{"compound": "iron silicide (Fe31Si12)", "space_group": "P321, trigonal", "method": "r2SCAN", "electronic DOS at the Fermi energy [per eV per atom]": 0.65}
{"compound": "titanium nickel germanide (TiNi4Ge)", "space_group": "C2/m, monoclinic", "method": "r2SCAN", "mean atoms-in-molecules (AIM) charge on Ti [e]": 1.39, "mean atoms-in-molecules (AIM) charge on Ni [e]": -0.32, "mean atoms-in-molecules (AIM) charge on Ge [e]": -0.11}
{"compound": "Ca3PdZn8", "space_group": "R-3m", "method": "r2SCAN", "reflectivity at 450 nm [%]": 66, "reflectivity at 550 nm [%]": 75, "reflectivity at 633 nm [%]": 74, "reflectivity at 650 nm [%]": 73}
{"compound": "Zr7In3N2", "space_group": "Cmmm", "method": "r2SCAN", "mean atomic volume [Å^3/atom]": 19.1}
{"compound": "MgPdGa", "space_group": "Pnma", "method": "r2SCAN", "mean atoms-in-molecules (AIM) charge on Mg [e]": 1.58, "mean atoms-in-molecules (AIM) charge on Pd [e]": -1.50, "mean atoms-in-molecules (AIM) charge on Ga [e]": -0.08}
{"compound": "silver chromium titanium sulfide (AgCrTiS4)", "space_group": "P1, triclinic", "method": "r2SCAN", "first-neighbor distance r(Ti–S) [Å]": 2.34, "first-neighbor distance r(Ag–S) [Å]": 2.38, "first-neighbor distance r(Cr–S) [Å]": 2.38}
{"compound": "lithium gadolinium copper phosphide (LiGdCu2P2)", "space_group": "P-3m1, trigonal", "method": "r2SCAN", "mean atomic volume [Å^3/atom]": 15.1}
{"compound": "cobalt manganese selenide (CoMn2Se4)", "space_group": "C2/m, monoclinic", "method": "r2SCAN", "K0 [GPa]": 73}
{"compound": "Y2PdGa", "space_group": "Amm2", "method": "r2SCAN", "Ga 4p orbital occupancy per atom": 2.5, "occupied Ga 4p band center relative to the Fermi level [eV]": -1.80}
{"compound": "francium lithium rhodium fluoride (Fr2LiRh3F12)", "space_group": "R-3m, rhombohedral", "method": "r2SCAN shifted to the HSE06 gap", "direct optical absorption onset E_onset at 1 μm⁻¹ [eV]": 3.47, "calculated absorption onset relative to the band gap [eV]": 0.07, "direct optical absorption onset E_onset at 10 μm⁻¹ [eV]": 3.70, "direct absorption coefficient at 589 nm [per μm]": 0.00, "ideal solar cell efficiency for a 0.5 μm thick absorber with direct absorption only [%]": 1.4}
{"compound": "La-Zn-Ga compound La2ZnGa", "space_group": "P4/mmm, tetragonal", "method": "r2SCAN", "reflectivity at 450 nm [%]": 62, "reflectivity at 550 nm [%]": 60, "reflectivity at 633 nm [%]": 58, "reflectivity at 650 nm [%]": 58}
{"compound": "Rh-Zn-Al compound RhZn2Al", "space_group": "I4/mmm, tetragonal", "method": "r2SCAN", "zz component of the Al electric-field-gradient tensor in its principal axis system [×10²¹ V/m²]": 2.94, "asymmetry parameter of the electric field gradient at Al": 0.00, "absolute value of eQV_zz/h at the aluminum nucleus [MHz]": 10.4, "highest NQR transition frequency for Al [MHz]": 3.12}